Q: What does r²SCAN give for a Sn5Al3Ir8Ta8Li3(011) slab in Cm, No. 8 (remark: may be polar)?
A: The surface energy σ is 2.0 J m-2.

Task: estimate the r²SCAN+rVV10 result for a SnZnP2(0001) slab in R3m, No. 160 (remark: may be polar).
Answer: surface energy σ 0.6 J m-2

Task: estimate the r²SCAN result for a Sc4Eu3O9(01-12) slab in R3, No. 146.
Answer: surface energy σ 1.1 J m-2

Task: estimate the r²SCAN result for a CaSrBaH4F2(100) slab in I4mm, No. 107.
Answer: surface energy σ 0.5 J m-2

Task: estimate the r²SCAN result for an Ag3Pd24Ca5(110) slab in Cmm2, No. 35.
Answer: surface energy σ 1.4 J m-2

Task: estimate the r²SCAN+rVV10 result for the (50-1) surface of B14As3P11 in C2.
Answer: surface energy σ 2.2 J m-2

Task: estimate the r²SCAN result for a Ti2TlRbO5(001) slab in Cm, No. 8.
Answer: surface energy σ 0.2 J m-2

Task: estimate the r²SCAN+rVV10 result for a Ru4ThK2Si2P2(001) slab in I4/mmm, No. 139.
Answer: surface energy σ 0.2 J m-2

Task: estimate the r²SCAN result for the (11-20) surface of Pt3AgSn4 in P63/mmc.
Answer: surface energy σ 1.0 J m-2

Q: What does r²SCAN give for a pyrochlore Ru2Tl2O7(100) slab?
A: The surface energy σ is 1.2 J m-2.

Task: estimate the r²SCAN result for the (0001) surface of KBe4P3 in R-3m.
Answer: surface energy σ 0.6 J m-2

Task: estimate the r²SCAN result for a LaAlC3N6(10-11) slab in R3c, No. 161.
Answer: surface energy σ 0.6 J m-2